DFT results

Calculations on YTe5 [Cmcm] with r2SCAN, intrinsic part, bands filled at 300 K yield a r2SCAN spin Hall conductivity with spin polarization parallel to the spin current of 114 ħ/e S/cm and an intrinsic spin Hall conductivity calculated with r²SCAN of 82 ħ/e S/cm.
With r2SCAN, intrinsic part, bands filled at 300 K, we obtain for ThAl₄C₄ [I4/m] a r2SCAN spin Hall conductivity with spin polarization parallel to the spin current of 0 ħ/e S/cm and an intrinsic spin Hall conductivity calculated with r²SCAN of 11 ħ/e S/cm.
With r2SCAN, intrinsic part, bands filled at 300 K, we obtain for CaRu₂Ge₂ [I4/mmm] a r2SCAN spin Hall conductivity with spin polarization parallel to the spin current of 71 ħ/e S/cm and an intrinsic spin Hall conductivity calculated with r²SCAN of 110 ħ/e S/cm.
Calculations on Li₃Zn [Fm-3m] with r2SCAN, intrinsic part, bands filled at 300 K yield a r2SCAN spin Hall conductivity with spin polarization parallel to the spin current of 0 ħ/e S/cm and an intrinsic spin Hall conductivity calculated with r²SCAN of 9 ħ/e S/cm.
Calculations on BaSn3 [P63/mmc] with r2SCAN, intrinsic part, bands filled at 300 K yield a r2SCAN spin Hall conductivity with spin polarization parallel to the spin current of 195 ħ/e S/cm and an intrinsic spin Hall conductivity calculated with r²SCAN of 13 ħ/e S/cm.
Calculations on Pd₆Te [R-3m] with r2SCAN, intrinsic part, bands filled at 300 K yield a r2SCAN spin Hall conductivity with spin polarization parallel to the spin current of 51 ħ/e S/cm and an intrinsic spin Hall conductivity calculated with r²SCAN of 673 ħ/e S/cm.
Calculations on HfNbC2 [R-3m] with r2SCAN, intrinsic part, bands filled at 300 K yield a r2SCAN spin Hall conductivity with spin polarization parallel to the spin current of 80 ħ/e S/cm and an intrinsic spin Hall conductivity calculated with r²SCAN of -247 ħ/e S/cm.
Calculations on Chevrel-phase Mo₃S₄ with r2SCAN, intrinsic part, bands filled at 300 K yield a r2SCAN spin Hall conductivity with spin polarization parallel to the spin current of 53 ħ/e S/cm and an intrinsic spin Hall conductivity calculated with r²SCAN of -131 ħ/e S/cm.
With r2SCAN, intrinsic part, bands filled at 300 K, we obtain for HgPb₂Sb₂ [I4/mmm] a r2SCAN spin Hall conductivity with spin polarization parallel to the spin current of 200 ħ/e S/cm and an intrinsic spin Hall conductivity calculated with r²SCAN of 320 ħ/e S/cm.
With r2SCAN, intrinsic part, bands filled at 300 K, we obtain for Sc₂Ir [Fd-3m] a r2SCAN spin Hall conductivity with spin polarization parallel to the spin current of 0 ħ/e S/cm and an intrinsic spin Hall conductivity calculated with r²SCAN of -28 ħ/e S/cm.
With r2SCAN, intrinsic part, bands filled at 300 K, we obtain for Ta₃C₂ [P-3m1] a r2SCAN spin Hall conductivity with spin polarization parallel to the spin current of 37 ħ/e S/cm and an intrinsic spin Hall conductivity calculated with r²SCAN of -649 ħ/e S/cm.
Calculations on WRu₃ [P6₃/mmc] with r2SCAN, intrinsic part, bands filled at 300 K yield a r2SCAN spin Hall conductivity with spin polarization parallel to the spin current of 188 ħ/e S/cm and an intrinsic spin Hall conductivity calculated with r²SCAN of 215 ħ/e S/cm.
Calculations on Zr₄AuIn₃ [P4/mmm] with r2SCAN, intrinsic part, bands filled at 300 K yield a r2SCAN spin Hall conductivity with spin polarization parallel to the spin current of 18 ħ/e S/cm and an intrinsic spin Hall conductivity calculated with r²SCAN of -246 ħ/e S/cm.
Calculations on Pd₄ZnAl₃ [R3] with r2SCAN, intrinsic part, bands filled at 300 K yield a r2SCAN spin Hall conductivity with spin polarization parallel to the spin current of 175 ħ/e S/cm and an intrinsic spin Hall conductivity calculated with r²SCAN of 423 ħ/e S/cm.
With r2SCAN, intrinsic part, bands filled at 300 K, we obtain for CaLa₃Ir₈ [R3m] a r2SCAN spin Hall conductivity with spin polarization parallel to the spin current of 88 ħ/e S/cm and an intrinsic spin Hall conductivity calculated with r²SCAN of -104 ħ/e S/cm.
With r2SCAN, intrinsic part, bands filled at 300 K, we obtain for Ca₃Rh₄Ge₄ [I-43m] a r2SCAN spin Hall conductivity with spin polarization parallel to the spin current of 0 ħ/e S/cm and an intrinsic spin Hall conductivity calculated with r²SCAN of 310 ħ/e S/cm.
With r2SCAN, intrinsic part, bands filled at 300 K, we obtain for Ta3GaC2 [P63/mmc] a r2SCAN spin Hall conductivity with spin polarization parallel to the spin current of 267 ħ/e S/cm and an intrinsic spin Hall conductivity calculated with r²SCAN of -555 ħ/e S/cm.
Calculations on PdAsSe [P2₁3] with r2SCAN, intrinsic part, bands filled at 300 K yield a r2SCAN spin Hall conductivity with spin polarization parallel to the spin current of 38 ħ/e S/cm and an intrinsic spin Hall conductivity calculated with r²SCAN of 130 ħ/e S/cm.
With r2SCAN, intrinsic part, bands filled at 300 K, we obtain for HfZn [Pm-3m] a r2SCAN spin Hall conductivity with spin polarization parallel to the spin current of 0 ħ/e S/cm and an intrinsic spin Hall conductivity calculated with r²SCAN of -350 ħ/e S/cm.
With r2SCAN, intrinsic part, bands filled at 300 K, we obtain for Bi₄P₃S [Pm] a r2SCAN spin Hall conductivity with spin polarization parallel to the spin current of 234 ħ/e S/cm and an intrinsic spin Hall conductivity calculated with r²SCAN of 257 ħ/e S/cm.
Calculations on NbSe₅ [Cmcm] with r2SCAN, intrinsic part, bands filled at 300 K yield a r2SCAN spin Hall conductivity with spin polarization parallel to the spin current of 20 ħ/e S/cm and an intrinsic spin Hall conductivity calculated with r²SCAN of 0 ħ/e S/cm.
With r2SCAN, intrinsic part, bands filled at 300 K, we obtain for Os₂TaAl [Fm-3m] a r2SCAN spin Hall conductivity with spin polarization parallel to the spin current of 0 ħ/e S/cm and an intrinsic spin Hall conductivity calculated with r²SCAN of 63 ħ/e S/cm.
With r2SCAN, intrinsic part, bands filled at 300 K, we obtain for MgSb₂ [C2/m] a r2SCAN spin Hall conductivity with spin polarization parallel to the spin current of 155 ħ/e S/cm and an intrinsic spin Hall conductivity calculated with r²SCAN of 117 ħ/e S/cm.
Calculations on NbO [Pm-3m] with r2SCAN, intrinsic part, bands filled at 300 K yield a r2SCAN spin Hall conductivity with spin polarization parallel to the spin current of 0 ħ/e S/cm and an intrinsic spin Hall conductivity calculated with r²SCAN of -40 ħ/e S/cm.